Task: estimate the r2SCAN+rVV10 result for COSCl2 (P21/c).
Answer: computed direct band gap 3.35 eV

Q: What does r2SCAN give for the Y-Mg-Zn compound YMgZn (P-62m, #189)?
A: The atomic volume is 22.6 Å3/atom.

Q: What does r2SCAN+rVV10 give for Ca<sub>8</sub>Bi<sub>5</sub>I (calcium bismuth iodide) (I-4, #82)?
A: The atomic volume is 31.9 Å3/atom.

Q: What does r2SCAN+U give for Ag<sub>5</sub>CuF<sub>8</sub> (silver copper fluoride) (Cm, #8)?
A: The magnetic moment per atom is 0.00 μB/atom.

Q: What does r2SCAN give for GaRhNiLaAs (P4/nmm, #129)?
A: The interband imaginary permittivity ε″ at 3 eV is 9.2 and the interband imaginary permittivity ε″ at 5 eV is 7.8.

Task: estimate the r2SCAN result for Li<sub>6</sub>Zn<sub>3</sub>B<sub>4</sub>O<sub>12</sub> (P-1, #2).
Answer: 3d-projected electron count per Zn site in the occupied bands 9.9, occupied Zn 3d band centre relative to the VBM -4.22 eV, 2p-projected electron count per B site in the occupied bands 1.0, occupied B 2p band centre relative to the VBM -4.47 eV, 2p-projected electron count per O site in the occupied bands 5.2 and occupied O 2p band centre relative to the VBM -2.85 eV

Q: What does HSE06 give for CeEuN<sub>2</sub> (cerium europium nitride) (R-3m, #166)?
A: The computed single-spin-channel band gap is 1.89 eV.

Q: What does r2SCAN+rVV10 give for PrAs (praseodymium arsenide) (P4/mmm, #123)?
A: The Fermi-level density of states is 0.27 per eV per atom.